Calculated properties

At the r2SCAN shifted to the HSE06 gap level, Cl1 F6 Rb2 Sb1 in C2/m, No. 12 shows a direct-transition absorption onset at α = 1 × 10⁴ cm⁻¹ of 3.95 eV, a calculated energy difference ΔE (absorption onset minus band gap) of 0.10 eV, a direct-transition absorption onset at α = 10 × 10⁴ cm⁻¹ of 7.45 eV, an α_direct at λ = 589 nm of 0.00 per μm and a maximum theoretical PV efficiency for a 0.5-micrometer-thick absorber (direct absorption only) of 0.1 %.

According to r2SCAN shifted to the HSE06 gap, Li1 O6 Sc2 Ta1 in R3, No. 146 has a direct-transition absorption onset at α = 1 × 10⁴ cm⁻¹ of 6.02 eV, a calculated energy difference ΔE (absorption onset minus band gap) of 0.07 eV, a direct-transition absorption onset at α = 10 × 10⁴ cm⁻¹ of 6.04 eV, an α_direct at λ = 589 nm of 0.00 per μm and a maximum theoretical PV efficiency for a 0.5-micrometer-thick absorber (direct absorption only) of 0.0 %.

At the r2SCAN shifted to the HSE06 gap level, B3 Ba7 Br1 O13 Si1 in P6_3mc, No. 186 shows a direct-transition absorption onset at α = 1 × 10⁴ cm⁻¹ of 6.12 eV, a calculated energy difference ΔE (absorption onset minus band gap) of 0.10 eV, a direct-transition absorption onset at α = 10 × 10⁴ cm⁻¹ of 6.98 eV, an α_direct at λ = 589 nm of 0.00 per μm and a maximum theoretical PV efficiency for a 0.5-micrometer-thick absorber (direct absorption only) of 0.0 %.

At the r2SCAN shifted to the HSE06 gap level, As1 Ca1 Cl1 O2 in P2_1/m, No. 11 shows a direct-transition absorption onset at α = 1 × 10⁴ cm⁻¹ of 5.43 eV, a calculated energy difference ΔE (absorption onset minus band gap) of 0.64 eV, a direct-transition absorption onset at α = 10 × 10⁴ cm⁻¹ of 5.62 eV, an α_direct at λ = 589 nm of 0.00 per μm and a maximum theoretical PV efficiency for a 0.5-micrometer-thick absorber (direct absorption only) of 0.0 %.

According to r2SCAN shifted to the HSE06 gap, Li1 Nb1 O3 in P2_1/c, No. 14 has a direct-transition absorption onset at α = 1 × 10⁴ cm⁻¹ of 4.95 eV, a calculated energy difference ΔE (absorption onset minus band gap) of 0.06 eV, a direct-transition absorption onset at α = 10 × 10⁴ cm⁻¹ of 5.12 eV, an α_direct at λ = 589 nm of 0.00 per μm and a maximum theoretical PV efficiency for a 0.5-micrometer-thick absorber (direct absorption only) of 0.0 %.

At the r2SCAN shifted to the HSE06 gap level, K1 O4 Rb2 Re1 in I-4, No. 82 shows a direct-transition absorption onset at α = 1 × 10⁴ cm⁻¹ of 3.36 eV, a calculated energy difference ΔE (absorption onset minus band gap) of 0.12 eV, a direct-transition absorption onset at α = 10 × 10⁴ cm⁻¹ of 3.61 eV, an α_direct at λ = 589 nm of 0.00 per μm and a maximum theoretical PV efficiency for a 0.5-micrometer-thick absorber (direct absorption only) of 1.7 %.

At the r2SCAN shifted to the HSE06 gap level, B1 Bi3 O9 Te1 in P6_3, No. 173 shows a direct-transition absorption onset at α = 1 × 10⁴ cm⁻¹ of 4.16 eV, a calculated energy difference ΔE (absorption onset minus band gap) of 0.14 eV, a direct-transition absorption onset at α = 10 × 10⁴ cm⁻¹ of 4.50 eV, an α_direct at λ = 589 nm of 0.00 per μm and a maximum theoretical PV efficiency for a 0.5-micrometer-thick absorber (direct absorption only) of 0.0 %.

According to r2SCAN shifted to the HSE06 gap with spin–orbit coupling, Al2 Cl8 Yb1 in I4_1/acd, No. 142 has a direct-transition absorption onset at α = 1 × 10⁴ cm⁻¹ of 3.98 eV, a calculated energy difference ΔE (absorption onset minus band gap) of 0.69 eV, a direct-transition absorption onset at α = 10 × 10⁴ cm⁻¹ of 9.29 eV, an α_direct at λ = 589 nm of 0.00 per μm and a maximum theoretical PV efficiency for a 0.5-micrometer-thick absorber (direct absorption only) of 0.3 %.

At the r2SCAN shifted to the HSE06 gap level, Ga1 Mg1 O4 Rh1 in P4_122, No. 91 shows a direct-transition absorption onset at α = 1 × 10⁴ cm⁻¹ of 3.96 eV, a calculated energy difference ΔE (absorption onset minus band gap) of 0.23 eV, a direct-transition absorption onset at α = 10 × 10⁴ cm⁻¹ of 4.40 eV, an α_direct at λ = 589 nm of 0.00 per μm and a maximum theoretical PV efficiency for a 0.5-micrometer-thick absorber (direct absorption only) of 0.1 %.

At the r2SCAN shifted to the HSE06 gap level, MgAl(HPO4)(PO4)·2H2O in P2_1, No. 4 shows a direct-transition absorption onset at α = 1 × 10⁴ cm⁻¹ of 7.92 eV, a calculated energy difference ΔE (absorption onset minus band gap) of 0.73 eV, a direct-transition absorption onset at α = 10 × 10⁴ cm⁻¹ of 9.26 eV, an α_direct at λ = 589 nm of 0.00 per μm and a maximum theoretical PV efficiency for a 0.5-micrometer-thick absorber (direct absorption only) of 0.0 %.

At the r2SCAN+rVV10 shifted to the HSE06 gap level, Cl7 Cs3 Sr2 in I4/mmm, No. 139 shows a direct-transition absorption onset at α = 1 × 10⁴ cm⁻¹ of 6.44 eV, a calculated energy difference ΔE (absorption onset minus band gap) of 0.13 eV, a direct-transition absorption onset at α = 10 × 10⁴ cm⁻¹ of 7.44 eV, an α_direct at λ = 589 nm of 0.00 per μm and a maximum theoretical PV efficiency for a 0.5-micrometer-thick absorber (direct absorption only) of 0.0 %.

According to r2SCAN+rVV10 shifted to the HSE06 gap, C12H16BrFN2Pd in P-1, No. 2 has a direct-transition absorption onset at α = 1 × 10⁴ cm⁻¹ of 4.57 eV, a calculated energy difference ΔE (absorption onset minus band gap) of 0.15 eV, a direct-transition absorption onset at α = 10 × 10⁴ cm⁻¹ of 4.76 eV, an α_direct at λ = 589 nm of 0.00 per μm and a maximum theoretical PV efficiency for a 0.5-micrometer-thick absorber (direct absorption only) of 0.0 %.

At the r2SCAN+U shifted to the HSE06 gap level, CaVF4 in C2/c shows a direct-transition absorption onset at α = 1 × 10⁴ cm⁻¹ of 4.30 eV, a calculated energy difference ΔE (absorption onset minus band gap) of 0.72 eV, a direct-transition absorption onset at α = 10 × 10⁴ cm⁻¹ of 9.19 eV, an α_direct at λ = 589 nm of 0.00 per μm and a maximum theoretical PV efficiency for a 0.5-micrometer-thick absorber (direct absorption only) of 0.0 %.

At the r2SCAN+rVV10 shifted to the HSE06 gap level, Br4 Cs2 Hf1 I2 in I4/mmm, No. 139 shows a direct-transition absorption onset at α = 1 × 10⁴ cm⁻¹ of 3.79 eV, a calculated energy difference ΔE (absorption onset minus band gap) of 0.17 eV, a direct-transition absorption onset at α = 10 × 10⁴ cm⁻¹ of 3.96 eV, an α_direct at λ = 589 nm of 0.00 per μm and a maximum theoretical PV efficiency for a 0.5-micrometer-thick absorber (direct absorption only) of 0.4 %.

At the r2SCAN+rVV10 shifted to the HSE06 gap level, Cl6 Pb1 Sb1 Tl1 in P-31c, No. 163 shows a direct-transition absorption onset at α = 1 × 10⁴ cm⁻¹ of 3.35 eV, a calculated energy difference ΔE (absorption onset minus band gap) of 0.10 eV, a direct-transition absorption onset at α = 10 × 10⁴ cm⁻¹ of 3.87 eV, an α_direct at λ = 589 nm of 0.00 per μm and a maximum theoretical PV efficiency for a 0.5-micrometer-thick absorber (direct absorption only) of 2.0 %.

According to r2SCAN+U shifted to the HSE06 gap, H1 Li3 Mn2 O14 P4 in P1, No. 1 has a direct-transition absorption onset at α = 1 × 10⁴ cm⁻¹ of 6.27 eV, a calculated energy difference ΔE (absorption onset minus band gap) of 0.82 eV, a direct-transition absorption onset at α = 10 × 10⁴ cm⁻¹ of 7.95 eV, an α_direct at λ = 589 nm of 0.00 per μm and a maximum theoretical PV efficiency for a 0.5-micrometer-thick absorber (direct absorption only) of 0.0 %.

At the r2SCAN+rVV10 shifted to the HSE06 gap level, Ag2 Cl5 In1 in Cm, No. 8 shows a direct-transition absorption onset at α = 1 × 10⁴ cm⁻¹ of 3.97 eV, a calculated energy difference ΔE (absorption onset minus band gap) of 1.10 eV, a direct-transition absorption onset at α = 10 × 10⁴ cm⁻¹ of 5.28 eV, an α_direct at λ = 589 nm of 0.00 per μm and a maximum theoretical PV efficiency for a 0.5-micrometer-thick absorber (direct absorption only) of 0.2 %.

At the r2SCAN+rVV10 shifted to the HSE06 gap level, C4H10Al3FNO13P3 in P-1 shows a direct-transition absorption onset at α = 1 × 10⁴ cm⁻¹ of 7.37 eV, a calculated energy difference ΔE (absorption onset minus band gap) of 0.60 eV, a direct-transition absorption onset at α = 10 × 10⁴ cm⁻¹ of 9.36 eV, an α_direct at λ = 589 nm of 0.00 per μm and a maximum theoretical PV efficiency for a 0.5-micrometer-thick absorber (direct absorption only) of 0.0 %.

According to r2SCAN+U shifted to the HSE06 gap, Co1 O11 P4 in P2_1/c, No. 14 has a direct-transition absorption onset at α = 1 × 10⁴ cm⁻¹ of 6.66 eV, a calculated energy difference ΔE (absorption onset minus band gap) of 1.71 eV, a direct-transition absorption onset at α = 10 × 10⁴ cm⁻¹ of 8.16 eV, an α_direct at λ = 589 nm of 0.00 per μm and a maximum theoretical PV efficiency for a 0.5-micrometer-thick absorber (direct absorption only) of 0.0 %.

At the r2SCAN shifted to the HSE06 gap level, CsRbGeO2S in C2/m shows a direct-transition absorption onset at α = 1 × 10⁴ cm⁻¹ of 4.46 eV, a calculated energy difference ΔE (absorption onset minus band gap) of 0.36 eV, a direct-transition absorption onset at α = 10 × 10⁴ cm⁻¹ of 5.49 eV, an α_direct at λ = 589 nm of 0.00 per μm and a maximum theoretical PV efficiency for a 0.5-micrometer-thick absorber (direct absorption only) of 0.0 %.

At the r2SCAN+rVV10 shifted to the HSE06 gap level, C6H8Cl2F3N3 in Cmcm, No. 63 shows a direct-transition absorption onset at α = 1 × 10⁴ cm⁻¹ of 4.40 eV, a calculated energy difference ΔE (absorption onset minus band gap) of 0.80 eV, a direct-transition absorption onset at α = 10 × 10⁴ cm⁻¹ of 4.53 eV, an α_direct at λ = 589 nm of 0.00 per μm and a maximum theoretical PV efficiency for a 0.5-micrometer-thick absorber (direct absorption only) of 0.1 %.

According to r2SCAN shifted to the HSE06 gap, O12 S3 Sc2 in R-3c, No. 167 has a direct-transition absorption onset at α = 1 × 10⁴ cm⁻¹ of 6.66 eV, a calculated energy difference ΔE (absorption onset minus band gap) of 0.11 eV, a direct-transition absorption onset at α = 10 × 10⁴ cm⁻¹ of 6.78 eV, an α_direct at λ = 589 nm of 0.00 per μm and a maximum theoretical PV efficiency for a 0.5-micrometer-thick absorber (direct absorption only) of 0.0 %.

According to r2SCAN+rVV10 shifted to the HSE06 gap, Al2 Se2 Te1 in I4_1md, No. 109 has a direct-transition absorption onset at α = 1 × 10⁴ cm⁻¹ of 3.44 eV, a calculated energy difference ΔE (absorption onset minus band gap) of 0.15 eV, a direct-transition absorption onset at α = 10 × 10⁴ cm⁻¹ of 3.62 eV, an α_direct at λ = 589 nm of 0.00 per μm and a maximum theoretical PV efficiency for a 0.5-micrometer-thick absorber (direct absorption only) of 1.5 %.

According to r2SCAN shifted to the HSE06 gap, Cu1 Li1 O8 Pr4 in Cmmm, No. 65 (remark: 4f levels left out) has a direct-transition absorption onset at α = 1 × 10⁴ cm⁻¹ of 3.01 eV, a calculated energy difference ΔE (absorption onset minus band gap) of 0.26 eV, a direct-transition absorption onset at α = 10 × 10⁴ cm⁻¹ of 3.96 eV, an α_direct at λ = 589 nm of 0.00 per μm and a maximum theoretical PV efficiency for a 0.5-micrometer-thick absorber (direct absorption only) of 3.5 %.

According to r2SCAN shifted to the HSE06 gap, Ag1 B3 O5 in Pna2_1, No. 33 has a direct-transition absorption onset at α = 1 × 10⁴ cm⁻¹ of 5.35 eV, a calculated energy difference ΔE (absorption onset minus band gap) of 0.84 eV, a direct-transition absorption onset at α = 10 × 10⁴ cm⁻¹ of 6.71 eV, an α_direct at λ = 589 nm of 0.00 per μm and a maximum theoretical PV efficiency for a 0.5-micrometer-thick absorber (direct absorption only) of 0.0 %.

According to r2SCAN shifted to the HSE06 gap, B-type Sm2O3 (remark: 4f levels left out) has a direct-transition absorption onset at α = 1 × 10⁴ cm⁻¹ of 5.59 eV, a calculated energy difference ΔE (absorption onset minus band gap) of 0.32 eV, a direct-transition absorption onset at α = 10 × 10⁴ cm⁻¹ of 6.04 eV, an α_direct at λ = 589 nm of 0.00 per μm and a maximum theoretical PV efficiency for a 0.5-micrometer-thick absorber (direct absorption only) of 0.0 %.

According to r2SCAN+U+rVV10 shifted to the HSE06 gap, C10H16CoO10 in P-1 has a direct-transition absorption onset at α = 1 × 10⁴ cm⁻¹ of 4.35 eV, a calculated energy difference ΔE (absorption onset minus band gap) of 0.22 eV, a direct-transition absorption onset at α = 10 × 10⁴ cm⁻¹ of 4.50 eV, an α_direct at λ = 589 nm of 0.00 per μm and a maximum theoretical PV efficiency for a 0.5-micrometer-thick absorber (direct absorption only) of 0.0 %.

At the r2SCAN+rVV10 shifted to the HSE06 gap level, C20H42S2 in P-1 shows a direct-transition absorption onset at α = 1 × 10⁴ cm⁻¹ of 5.90 eV, a calculated energy difference ΔE (absorption onset minus band gap) of 0.25 eV, a direct-transition absorption onset at α = 10 × 10⁴ cm⁻¹ of 7.41 eV, an α_direct at λ = 589 nm of 0.00 per μm and a maximum theoretical PV efficiency for a 0.5-micrometer-thick absorber (direct absorption only) of 0.0 %.

According to r2SCAN+rVV10 shifted to the HSE06 gap, C3H10CuO8 in P-1 has a direct-transition absorption onset at α = 1 × 10⁴ cm⁻¹ of 5.17 eV, a calculated energy difference ΔE (absorption onset minus band gap) of 0.94 eV, a direct-transition absorption onset at α = 10 × 10⁴ cm⁻¹ of 6.54 eV, an α_direct at λ = 589 nm of 0.00 per μm and a maximum theoretical PV efficiency for a 0.5-micrometer-thick absorber (direct absorption only) of 0.0 %.

At the r2SCAN+rVV10 shifted to the HSE06 gap level, Br1 Ca1 Cl2 Na1 in P2_1/m, No. 11 shows a direct-transition absorption onset at α = 1 × 10⁴ cm⁻¹ of 5.97 eV, a calculated energy difference ΔE (absorption onset minus band gap) of 0.14 eV, a direct-transition absorption onset at α = 10 × 10⁴ cm⁻¹ of 6.68 eV, an α_direct at λ = 589 nm of 0.00 per μm and a maximum theoretical PV efficiency for a 0.5-micrometer-thick absorber (direct absorption only) of 0.0 %.

According to r2SCAN+rVV10 shifted to the HSE06 gap, C12H11ClN4O2 in P-1 has a direct-transition absorption onset at α = 1 × 10⁴ cm⁻¹ of 3.69 eV, a calculated energy difference ΔE (absorption onset minus band gap) of 0.01 eV, a direct-transition absorption onset at α = 10 × 10⁴ cm⁻¹ of 3.71 eV, an α_direct at λ = 589 nm of 0.00 per μm and a maximum theoretical PV efficiency for a 0.5-micrometer-thick absorber (direct absorption only) of 0.6 %.

According to r2SCAN shifted to the HSE06 gap, monoclinic K2AgF4 has a direct-transition absorption onset at α = 1 × 10⁴ cm⁻¹ of 3.54 eV, a calculated energy difference ΔE (absorption onset minus band gap) of 0.54 eV, a direct-transition absorption onset at α = 10 × 10⁴ cm⁻¹ of 5.12 eV, an α_direct at λ = 589 nm of 0.00 per μm and a maximum theoretical PV efficiency for a 0.5-micrometer-thick absorber (direct absorption only) of 0.9 %.